formula & case & theory & remark & result \\
\hline
clean α-Al2O3(0001) & surface Al atom (bonded to 3 O, and to S of the adsorbate; 0.3 Å above the adsorbate-free surface's top heavy atom) beside intact adsorbed H2S, coverage 0.73 per nm² & PBEsol ΔSCF on r²SCAN+rVV10 geometries & its lab check passed, but had no case like this; its calibration, in a metal, may not carry over; at best metastable, as a reacted form is lower & Al 2p3/2 binding energy (referenced to the vacuum level of the adsorbate-free surface, calibrated to one measured line) 78.48 eV \\
amorphous SiO2 with 4.1 Si-CH3 groups/nm² & Al atom (bonded to 3 C, and to O of the surface) of intact adsorbed AlMe3, coverage 0.69 per nm² & HSE06 ΔSCF on r²SCAN+rVV10 geometries & its lab check passed, but had no case like this; one small patch, and a learned potential made the glass; its calibration, in a metal, may not carry over; at best metastable, as a reacted form is lower & Al 2p3/2 binding energy (referenced to the vacuum level of the adsorbate-free surface, calibrated to one measured line) 77.23 eV \\
pristine RuAl(110) & surface Al atom (bonded to 6 Ru and 3 Al, and to 2 C and Co of the adsorbate; 0.2 Å below the adsorbate-free surface's top heavy atom) beside intact adsorbed CoCp(CO)2, coverage 1.00 per nm² & PBEsol ΔSCF on r²SCAN+rVV10 geometries & its lab check passed, but had no case like this; its calibration, in a metal, may not carry over & Al 2p3/2 core-level binding energy (CLBE, Fermi-level reference, aligned to one measured peak) 72.31 eV \\
bare Al(111) surface & surface Al atom (bonded to 8 Al, and to O of the adsorbate; 0.3 Å above the adsorbate-free surface's top heavy atom; one of 2 alike) beside intact adsorbed acetic acid, coverage 0.91 per nm² & PBEsol ΔSCF on r²SCAN+rVV10 geometries & its lab check passed, but had no case like this & Al 2p3/2 core-level binding energy (CLBE, Fermi-level reference, aligned to one measured peak) 72.91 eV; ΔBE(Al 2p3/2) vs. the substrate peak 0.27 eV \\
(0001)-oriented AlN with three-quarters of a monolayer of fluorine atoms, referenced to the topmost aluminum layer & Al atom (in C2H6Al; bonded to 2 C, and to 2 F of the surface) of reacted AlMe2Cl (split into C2H6Al (on Al and F) and Cl (on Al)), coverage 1.00 per nm² & HSE06 ΔSCF on r²SCAN+rVV10 geometries & its lab check passed, but had no case like this; the slab has an unscreened polarization field; the slab's own field lowers the top's lines by roughly 0.55 eV against the substrate's; its calibration, in a metal, may not carry over; other products may be lower & Al 2p3/2 binding energy (referenced to the vacuum level of the adsorbate-free surface, calibrated to one measured line) 81.52 eV \\
pristine NiAl(110) & surface Al atom (bonded to 8 Ni and 5 Al, and to N of the adsorbate; 2.0 Å below the adsorbate-free surface's top heavy atom) beside reacted NF3 (split into N (on Al and Ni) and 3 × F (on Al)), coverage 1.08 per nm² & r²SCAN ΔSCF on r²SCAN+rVV10 geometries & its lab check passed, but had no case like this; its calibration, in a metal, may not carry over; other products may be lower & Al 2p3/2 core-level binding energy (CLBE, Fermi-level reference, aligned to one measured peak) 72.79 eV \\